DFT results

Calculations on CoAl2Si2(010) surface in No. 12 (slab thickness = 5.5 Å) with DFT (PBEsol) yield a density of states within about 0.2 eV of the Fermi energy of 0.409 states/eV per atom.
With r2SCAN+SOC, we obtain for Mg5In4Al in No. 123 a density of states within about 0.2 eV of the Fermi energy of 0.342 states/eV per atom.
With DFT (PBEsol), we obtain for Ti4IrCo in No. 123 a density of states within about 0.2 eV of the Fermi energy of 0.636 states/eV per atom, an isotropic shear modulus μ (Hill approximation) of 86.07 GPa, a polycrystalline Young's modulus (Hill) of 222.2 GPa, a c11 of 302.1 GPa, a c12 of 115.2 GPa and a c13 of 128.7 GPa.
With mBEEF, we obtain for Sr2GaSbP in No. 11 a density of states within about 0.2 eV of the Fermi energy of 0.384 states/eV per atom.
Calculations on Y2IrNi(110) surface in No. 38 (slab thickness = 8.4 Å) with DFT (PBEsol) yield a density of states within about 0.2 eV of the Fermi energy of 0.527 states/eV per atom.
Calculations on Mn6Co5Ni(001) surface in No. 71 (slab thickness = 12.0 Å) with r2SCAN+rVV10 yield a density of states within about 0.2 eV of the Fermi energy of 0.721 states/eV per atom, a spin polarisation near the Fermi level of 53.00 % and a maximum local spin moment of 3.719 Bohr magnetons.
With SCAN+rVV10, we obtain for SrMgIn3 in I-4m2 a density of states within about 0.2 eV of the Fermi energy of 0.253 states/eV per atom.
Calculations on a (110) film of Ta3Ag2 (about 7 Å thick, with Cd for the outermost Ag) with DFT (PBEsol) yield a density of states within about 0.2 eV of the Fermi energy of 0.851 states/eV per atom.